First-principles data

## monoclinic Ga2ScY3Se6 [Cm, #8], -0.8% biaxial strain in the (100) plane
PET-OMAD-S (machine-learned potential) results
energy relative to the unstrained cell: 0.952 meV/atom
mean in-plane stress, positive in tension: -0.813 GPa

## hexagonal Ga2Pu [P6/mmm, #191], +0.75% biaxial strain in the (11-20) plane
SevenNet-l3i5 (machine-learned potential) results
energy relative to the unstrained cell: 1.211 meV/atom
mean in-plane stress, positive in tension: 1.231 GPa

## delafossite copper indium oxide, -1.5% uniaxial strain along [1-100]
DFT (PBEsol) results
energy relative to the unstrained cell: 1.448 meV/atom
uniaxial stress, positive in tension: -1.949 GPa